Simulation summary

PBEsol predicts that Hf substituting for Sc in Sc2SnAs (R-3m) (1 in 14) has a density of states within about 0.4 eV of the Fermi level of 0.374 states/eV per atom. r2SCAN+rVV10+SOC predicts that Nb replacing Hf (8-fold site) in Hf5Ge3 (P63/mcm) (1 in 20) has a density of states within about 0.4 eV of the Fermi level of 0.479 states/eV per atom. SG4 gives Li replacing Ag in ScPt2Ag (I4/mmm) (1 in 8) a density of states within about 0.4 eV of the Fermi level of 0.366 states/eV per atom. r2SCAN gives Pt substituting for Au (next to 11 Au and 1 Ti) in TiAu8 (I4/mmm) (1 in 24) a density of states within about 0.4 eV of the Fermi level of 0.644 states/eV per atom. HSE06 gives Li replacing Zn in NbPt9Zn2 (P4/mmm) (1 in 4) a density of states within about 0.4 eV of the Fermi level of 0.509 states/eV per atom. HISS predicts that a neutral Hf vacancy in HfZrNb2Sn2 (I4mm) (30-atom cell) has a density of states within about 0.4 eV of the Fermi level of 0.509 states/eV per atom. r2SCAN+rVV10 gives neutral vanadium on the Ti site (site 1 of 3) in Hf2Ti3VN6 (Pm) (24-atom cell) a density of states within about 0.4 eV of the Fermi level of 0.400 states/eV per atom, a spin polarisation near the Fermi level of 11.40 %, a net spin moment of the cell of 4.979 μB and a largest spin moment on one atom of 1.793 μB. r2SCAN gives a neutral Cu vacancy in CsCu4S3 (P4/mmm) (32-atom cell) a density of states within about 0.4 eV of the Fermi level of 0.556 states/eV per atom. HSE06 gives Y2Cr3FeCo2C2 (Fmmm) (remark: not the ground state; doubtful: the cell isn't fully relaxed) a density of states within about 0.4 eV of the Fermi level of 0.269 states/eV per atom, a spin polarisation near the Fermi level of -4.08 %, a largest spin moment on one atom of 3.169 μB and an energy of mixing from YFe2CoC and YCr2CoC in the P4/mmm structure of 17.04 meV/atom. HSE06 predicts that a neutral B vacancy in Mg2Ir5ZnB2 (P4/mbm) (40-atom cell) has a density of states within about 0.4 eV of the Fermi level of 0.279 states/eV per atom. r2SCAN+rVV10 gives Fe replacing Cu (site 1 of 2) in luzonite (Cu3AsS4) (1 in 12) a density of states within about 0.4 eV of the Fermi level of 0.232 states/eV per atom, a spin polarisation near the Fermi level of -7.44 %, a net spin moment of the cell of 3.67 μB and a largest spin moment on one atom of 3.232 μB. PBEsol gives Si replacing P in FrGaP (Immm) (25% Si) a density of states within about 0.4 eV of the Fermi level of 0.311 states/eV per atom.